DFT results

Crystal, Space group, System, Method, Result
tetragonal scheelite bismuth vanadate, -, "O 1s, reference: IrO2, in space group 136", DFT-r2SCAN, core-level-to-VBM binding energy difference 528.12 eV; binding energy shift ΔEB -1.88 eV; initial-state core-level shift -2.66 eV; core-level shift due to final-state effects 0.78 eV
2H-copper scandium oxide, -, "O 1s, reference: IrO2, in space group 136", DFT-r2SCAN, core-level-to-VBM binding energy difference 529.65 eV; binding energy shift ΔEB -0.35 eV; initial-state core-level shift -1.76 eV; core-level shift due to final-state effects 1.40 eV
triclinic ordered Ga0.5Al1.5O3, "P-1, triclinic", Ga 2p3/2, DFT-HSE06, core-level-to-VBM binding energy difference 1112.25 eV
In2Si2O7, C2/m, "In 3d core level, reference: indium, in space group 139", DFT-r2SCAN, core-level-to-VBM binding energy difference 442.78 eV; binding energy shift ΔEB -1.12 eV; initial-state core-level shift -3.20 eV; core-level shift due to final-state effects 2.08 eV
tetragonal SnMg2GeP4, "I-4, tetragonal", P 2p3/2, DFT-HSE06, core-level-to-VBM binding energy difference 127.50 eV
monoclinic ordered Sc0.125Ga0.875N, "Cm, monoclinic", Sc 2p3/2, DFT-HSE06, core-level-to-VBM binding energy difference 397.03 eV
Bi2Si3O9, P63/m, Si 2p3/2 core level, DFT-HSE06, core-level-to-VBM binding energy difference 99.17 eV
3R-copper aluminum oxide, -, "Al 2p, reference: aluminium, in space group 225", DFT-r2SCAN, core-level-to-VBM binding energy difference 73.66 eV; binding energy shift ΔEB 0.96 eV; initial-state core-level shift -1.05 eV; core-level shift due to final-state effects 2.01 eV
AsPO4, Pnma, "As 3d core level, reference: arsenic, in space group 166", DFT-r2SCAN, core-level-to-VBM binding energy difference 42.51 eV; binding energy shift ΔEB 0.81 eV; initial-state core-level shift -1.29 eV; core-level shift due to final-state effects 2.10 eV
Sc4C3, I-43d, "Sc 2p core level, reference: scandium, in space group 194", DFT-r2SCAN, core-level-to-VBM binding energy difference 398.56 eV; binding energy shift ΔEB 0.26 eV; initial-state core-level shift -0.77 eV; core-level shift due to final-state effects 1.03 eV
cubic ordered Cd0.25Zn0.75Se, "P-43m, cubic", Zn 2p3/2, DFT-HSE06, core-level-to-VBM binding energy difference 1018.23 eV
rhombohedral TmRbO2, "R-3m, rhombohedral", "O 1s, reference: IrO2, in space group 136", DFT-r2SCAN, core-level-to-VBM binding energy difference 527.45 eV; binding energy shift ΔEB -2.55 eV; initial-state core-level shift -4.26 eV; core-level shift due to final-state effects 1.71 eV
monoclinic SnCs4O4, "P21/c, monoclinic", O 1s, DFT-HSE06, core-level-to-VBM binding energy difference 525.95 eV
rhombohedral PdCa4O6, "R-3c, rhombohedral", "O 1s, reference: IrO2, in space group 136", DFT-r2SCAN, core-level-to-VBM binding energy difference 528.02 eV; binding energy shift ΔEB -1.98 eV; initial-state core-level shift -3.13 eV; core-level shift due to final-state effects 1.15 eV
tetragonal AgBaTeF, "P4/nmm, tetragonal", "Te 3d, reference: NiTe2, in space group 164", DFT-r2SCAN, core-level-to-VBM binding energy difference 572.24 eV; binding energy shift ΔEB -0.38 eV; initial-state core-level shift -1.41 eV; core-level shift due to final-state effects 1.03 eV
Sr2ScAlS5, Cmc21, "Sr 3d core level, reference: strontium, in space group 225", DFT-r2SCAN, core-level-to-VBM binding energy difference 132.30 eV; binding energy shift ΔEB -1.90 eV; initial-state core-level shift -3.16 eV; core-level shift due to final-state effects 1.27 eV